[r2SCAN+rVV10//rev-vdW-DF2] surface reaction cyclo[C(CH2CH3)(SiH3)CHCHCHCH](ads) → EtCp(ads) + SiH3(ads) on Ru/Si-terminated RuSi(110) (CsCl structure) (remark: not checked against measurements): ΔrE for separately adsorbed species = 0.00 eV
[rev-vdW-DF2 on r2SCAN+rVV10 geometries] hydrogenated amorphous silicon carbonitride (SiCN:H) with 21% H (modelled as Si46N32C26H28), reaction Si-H + HF → Si-F + H2 of one molecule with one Si-H bond, at one 1.48 Å bond picked for a low product, with the attacked Si bonded to 1 H and 3 N, and the leaving H to 1 Si (remark: the same calculation in r2SCAN+rVV10 missed its lab check on reaction energies; the glass is a bond-switching model; this glass's gap and easiest reactions may be those of defects): E_products − E_reactants (free molecule and empty glass as reactants, byproduct removed to the gas phase) = -1.44 eV
[r2SCAN+rVV10//rev-vdW-DF2] ring-opening step cyclo[CCCH(O)CHCHCH]* -> CCHCHCHCH(C)O* on the Ru(10-11) surface (remark: not checked against measurements): ΔrE for separately adsorbed species = -0.34 eV
[RPBE//r2SCAN+rVV10] pristine α-Al2O3(0001), etch step HF(g) → F (on 1 Al) + H (on 1 O) (HF splitting its H-F bond, starting over Al and O), 1.37 nm² cell (remark: not checked against measurements): energy of the product relative to the separated reactants = -2.06 eV
[rev-vdW-DF2] the reaction CH2C(O)CHC(CH)O* → CH2C(O)CHCO* + CH* on Rh(111) (remark: not checked against measurements): ΔrE for separately adsorbed species = -0.68 eV
[RPBE//rev-vdW-DF2] SiH2Cl(ads) → SiH2(ads) + Cl(ads) on Ni-terminated δ-Ni2Si(100) (axes b < a < c) (remark: not checked against measurements): ΔrE for separately adsorbed species = 0.29 eV
[RPBE//rev-vdW-DF2] the reaction CH3CCH* → CH3CC* + H* on Mo(111) (remark: not checked against measurements): ΔrE for separately adsorbed species = -0.37 eV
[RPBE//r2SCAN+rVV10] clean (110) facet of W, reaction Ru(tmm)(CO)3 → Ru(tmm)(CO)2* + CO* (Ru(tmm)(CO)3 = tricarbonyl(trimethylenemethane)ruthenium), 1.13 nm² cell (remark: not checked against measurements): reaction energy from the separated reactants to the adsorbed products, with the surface annealed = -2.98 eV
[r2SCAN+rVV10//rev-vdW-DF2] Co(CO)2(NO)* → Co(CO)(NO)* + CO* on Co(0001) (remark: this method puts whole depositions too far uphill; a ligand is bound by another atom than usual): ΔrE for separately adsorbed species = -0.21 eV
[HSE06-D3(BJ)//r2SCAN+rVV10] amorphous SiO2 with 4.1 OH/nm², reaction O-H* + Ru(EtCp)2 → O-Ru(EtCp)* + EtCpH (Ru(EtCp)2 = bis(ethylcyclopentadienyl)ruthenium) at a full inhibitor layer of CF3COOH (bound by CF3COOH + OH* → C2O2F3* + H2O; 3.4 per nm²), less one molecule per cell,, 1.45 nm² cell (remark: not checked against measurements; one patch of a glass that a learned potential made; the slab has a lower form): E(adsorbed products) − E(separated reactants) = 1.48 eV
[RPBE//rev-vdW-DF2] Ti(NH2)Cl2(a) → Ti(NH2)Cl(a) + Cl(a) on TiN(100)-N/Ti (remark: this method puts whole depositions too far uphill): ΔrE for separately adsorbed species = 0.55 eV
[HSE06-D3(BJ)//r2SCAN+rVV10] otherwise H-covered 4H-SiC(000-1) with bilayer steps, reaction C2H4(g) → C2H4* (addition to dangling bonds; one C atom bonds to the bare site) at a bare Si atom at a step's edge, a neighbouring Si bears H, 2.62 nm² cell (remark: not checked against measurements): E(product) − E(separated reactants) = -1.09 eV
[r2SCAN+rVV10//rev-vdW-DF2] reaction cyclo[CH(Si)CHCHCHCH]* → (Cp)* + Si* on Si-terminated NbSi2(10-12) (remark: not checked against measurements): ΔrE for separately adsorbed species = 0.17 eV
[rev-vdW-DF2//r2SCAN+rVV10] Pt(111) with 0.9×10¹⁴ cm⁻² F adsorbed on the terrace, etch step *PtF2 + *F → PtF3(g) (the Pt is an adatom, and takes F from the terrace), 1.07 nm² cell (remark: not checked against measurements; its electronic state is in doubt; the open-shell product is less sure): ΔE_rxn including desorption of the products = 3.02 eV, desorption energy of the volatile product = 3.40 eV
[rev-vdW-DF2//r2SCAN+rVV10] clean (001) surface of C54-type TiSi2, reaction MoO2Br2 → MoO2* + Br* + Br* (in which further bonds part too), 1.57 nm² cell (remark: not checked against measurements; other bonds change too; the slab has a lower form): E(adsorbed products) − E(separated reactants) = -6.00 eV
[optB88-vdW//rev-vdW-DF2] reaction ScCp3* → ScCp2* + (Cp)* on Al/Sc-terminated Al3Sc(111) (remark: this method puts whole depositions too far uphill): ΔrE for separately adsorbed species = -0.79 eV